{"compound": "wurtz-stannite Ag2CdGeS4", "system": "S vacancy (V(S)), 4b site (0.23, 0.83, 0.88)", "method": "r2SCAN with HSE06 band edges", "remark": "further charges may be stable", "zero phonon line (electron capture at charge +2) [eV]": 1.03, "relaxation energy (electron capture at charge +2) [eV]": 0.82, "mean phonon energy (electron capture at charge +2) [meV]": 24, "lower bound on the Huang Rhys factor (electron capture at charge +2)": 33.8, "classical barrier to nonradiative capture (electron capture at charge +2) [eV]": 0.01}
{"compound": "Al4B6O15", "space_group": "R3", "system": "B vacancy (V(B)), 9b site (0.18, 0.04, 0.31)", "method": "r2SCAN with HSE06 band edges", "zero phonon line (electron capture at charge -1) [eV]": 4.20, "relaxation energy (electron capture at charge -1) [eV]": 4.74, "mean phonon energy (electron capture at charge -1) [meV]": 90, "classical barrier to nonradiative capture (electron capture at charge -1) [eV]": 0.02}
{"compound": "K2MgH4", "space_group": "I4/mmm", "system": "Sm on the K site (Sm(K))", "method": "r2SCAN with HSE06 band edges", "zero phonon line (hole capture at charge +1) [eV]": 3.50, "relaxation energy (hole capture at charge +1) [eV]": 1.29, "mean phonon energy (hole capture at charge +1) [meV]": 70, "lower bound on the Huang Rhys factor (hole capture at charge +1)": 18.5, "classical barrier to nonradiative capture (hole capture at charge +1) [eV]": 0.96, "emission peak if radiative (hole capture at charge +1) [eV]": 2.22}
{"compound": "Sr2MgTeO6", "space_group": "C2/m", "system": "Sr antisite on the Mg site (Sr(Mg))", "method": "r2SCAN with HSE06 band edges", "zero phonon line (electron capture at charge +1) [eV]": 3.84, "relaxation energy (electron capture at charge +1) [eV]": 1.55, "mean phonon energy (electron capture at charge +1) [meV]": 58, "lower bound on the Huang Rhys factor (electron capture at charge +1)": 26.8, "classical barrier to nonradiative capture (electron capture at charge +1) [eV]": 0.85, "emission peak if radiative (electron capture at charge +1) [eV]": 2.29}
{"compound": "TmOI", "space_group": "P4/nmm", "system": "I self-interstitial (I(i))", "method": "r2SCAN+rVV10 with HSE06 band edges", "remark": "further charges may be stable", "zero phonon line (hole capture at charge -1) [eV]": 2.69, "relaxation energy (hole capture at charge -1) [eV]": 1.59, "emission peak if radiative (hole capture at charge -1) [eV]": 1.10, "emission width at 300 K (hole capture at charge -1) [eV]": 0.68}
{"compound": "2H delafossite AgCoO2", "system": "Co self-interstitial (Co(i))", "method": "r2SCAN with HSE06 band edges", "remark": "further charges may be stable", "zero phonon line (electron capture at charge +1) [eV]": 1.53, "relaxation energy (electron capture at charge +1) [eV]": 0.08, "emission peak if radiative (electron capture at charge +1) [eV]": 1.45, "emission width at 300 K (electron capture at charge +1) [eV]": 0.15}
{"compound": "BaSi7N10", "space_group": "Pc", "system": "N vacancy (V(N)), position 2a, x/a = 0.22, y/b = 0.16, z/c = 0.34", "method": "r2SCAN with HSE06 band edges", "remark": "further charges may be stable", "zero phonon line (hole capture at charge 0) [eV]": 3.18, "relaxation energy (hole capture at charge 0) [eV]": 1.00, "mean phonon energy (hole capture at charge 0) [meV]": 71, "lower bound on the Huang Rhys factor (hole capture at charge 0)": 14.0, "classical barrier to nonradiative capture (hole capture at charge 0) [eV]": 1.19, "emission peak if radiative (hole capture at charge 0) [eV]": 2.18}
{"compound": "CsYCdSe3", "space_group": "Cmcm", "system": "Y vacancy (V(Y))", "method": "r2SCAN+rVV10 with HSE06 band edges", "remark": "further charges may be stable", "zero phonon line (electron capture at charge -2) [eV]": 1.59, "relaxation energy (electron capture at charge -2) [eV]": 0.73, "mean phonon energy (electron capture at charge -2) [meV]": 15, "lower bound on the Huang Rhys factor (electron capture at charge -2)": 50.0, "classical barrier to nonradiative capture (electron capture at charge -2) [eV]": 0.25, "emission peak if radiative (electron capture at charge -2) [eV]": 0.86}